DFT results

## Sc2NbB6 (P6/mmm), C substituting for B, 16.7% C
HSE06 results
remark: doubtful: the average over energy may be far from the value at the Fermi level itself, and can even change the other way
density of states within about 0.4 eV of the Fermi energy: 0.099 states/eV per atom

## Zr6IrSb2 (P31m), neutral Zr interstitial, 27-atom cell, from the pure elements
r2SCAN results
energy of formation: 4.98 eV

## Mg4ZrAg5 (P4/mmm)
r2SCAN results
atomic volume: 18.4 A^3/atom

## SnWO5 (C2), Bi-on-Sn substitution, substitution level 1/4
optB86b-vdW results
remark: doubtful
net spin magnetic moment per cell: 0.259 Bohr magnetons
largest atomic spin magnetic moment: 0.054 Bohr magnetons

## Li2MgTiO4 (I-4m2)
WC results
remark: doubtful: it includes the strain energy of another functional's geometry
formation enthalpy: -2.80 eV/atom

## Ag2CuAl4 (Imm2)
PET-OMat-S (machine-learned potential) results
formation enthalpy: -0.03 eV/atom

## MgSn2Sb2 (Cmc21), (100) face, 4.7 Å slab
r2SCAN results
ionization energy: 4.37 eV

## Na2ThF6 (P-31m), neutral native Na interstitial, supercell size: 27 atoms
r2SCAN+rVV10 results
remark: doubtful
net spin magnetic moment per cell: 0.002 Bohr magnetons
largest atomic spin magnetic moment: 0.000 Bohr magnetons

## ScInLa2Se6 (Pm)
PBEsol results
m_h* (harmonic average over directions): 0.459 m_e

## Sr2Ca3Bi2O2 (P-4m2)
PBEsol results
remark: doubtful
orientationally averaged electronic relative permittivity ε_r,∞: 11.63
polarization-averaged long-wavelength refractive index: 3.411

## In3Al5P6As2 (Pm)
HSE06 results
computed widest DOS gap near the Fermi level E_F: 2.024 eV
computed electronic gap between occupied and empty levels: 2.024 eV

## Nb3MoAs6 (Cm)
r2SCAN results
average bond length from Mo to its 6 closest atoms: 2.572 Å
average bond length from Nb to its 6 closest atoms: 2.625 Å

## A15 Nb3In, Pd-on-In substitution, substitution level 1/8
SevenNet-0 (machine-learned potential) results
substitution energy: -0.65 eV

## Y2IrNi (P21/m), (010) face, 8.1 Å slab
HISS+SOC results
remark: doubtful: it includes the strain energy of another functional's geometry
γ_surf: 1.46 J/m²

## Ti2PtS4Se2 (Cm)
HSE06+D3 results
average bond length from Ti to its 6 closest atoms: 2.470 Å

## Al3As2Sb (P1), Sn substituting for Al (site 4 of 6), 1 in 12
r2SCAN results
a: 4.198 Å
b: 7.168 Å
c lattice constant: 10.95 Å
average bond length at the dopant site (4 nearest neighbors): 2.739 Å
relative variation of the volume per atom: 1.855 %

## Ba3Ti2O6 (I4/mmm), neutral vacant Ba site (9-fold site), pure-element reservoirs, 44-atom supercell
SevenNet-0 (machine-learned potential) results
energy of formation: 1.17 eV

## copper zinc tin sulfide (I-42m), Mn-on-Cu substitution, substitution level 1/8
HSE06 results
remark: doubtful: it includes the strain energy of another functional's geometry
substitution energy: -0.07 eV

## Pd2SeS3 (Pc), atomically thin sheet, number of layers: 3
r2SCAN results
ionization energy: 5.05 eV

## Ti5O2, (001) film, about 8 Å thick, with Zr for the outermost Ti
r2SCAN results
density of states within about 0.2 eV of the Fermi energy: 0.762 states/eV per atom

## BaMgAu (P-6m2), K-on-Ba substitution, substitution level 1/8
PBEsol results
substitution energy: 0.81 eV

## B2 TiRu (Pm-3m), Pb substituting for Ru, 25% Pb
r2SCAN+rVV10+SOC results
density of states within about 0.4 eV of the Fermi energy: 0.809 states/eV per atom

## trimagnesium dibismuthide (R-3c), (0001) face, 14.3 Å slab
MS-PBEl results
ionization energy: 5.02 eV

## MgZr3Ni8 (Cm)
BEEF-vdW results
density of states within about 0.4 eV of the Fermi energy: 0.812 states/eV per atom

## InAl2NP2 (I-4m2), (100) face, 5.6 Å slab
HSE06 results
computed minimum vertical band gap: 0.878 eV

## Zr6FeAs2 (P-62m), Sn-on-As substitution, substitution level 1/6
r2SCAN results
a: 7.572 Å
c lattice constant: 3.571 Å
average bond length at the dopant site (9 nearest neighbors): 2.975 Å
relative variation of the volume per atom: 1.782 %

## Rh3Cu7 (C2/m), (110) face, 14.1 Å slab
SG4 results
remark: doubtful: it includes the strain energy of another functional's geometry
γ_surf: 2.20 J/m²

## GeSi4C5 (C2), neutral C on the Si site (3-fold site), supercell size: 40 atoms
r2SCAN results
average outward breathing displacement of the defect's nearest neighbours: -0.198 Å
greatest distance moved by any host atom: 0.243 Å

## BaSr2Zn, (110)-oriented film, ~8 Å thick, indexed on the ordered crystal's axes
optB88-vdW results
density of states within about 0.2 eV of the Fermi energy: 0.991 states/eV per atom

## Ru2ZnAl3 (P4/mmm), (101) face, 5.8 Å slab
HISS+SOC results
work function φ: 3.92 eV

## ferrous selenate (Pmn21), (100) face, 11.9 Å slab
r2SCAN+rVV10 results
remark: not the ground state
ionization energy: 5.69 eV

## Cu2ZnSiSSe3 (P1), neutral vacant Cu site, supercell size: 40 atoms
r2SCAN results
average outward breathing displacement of the defect's nearest neighbours: -0.095 Å
greatest distance moved by any host atom: 0.133 Å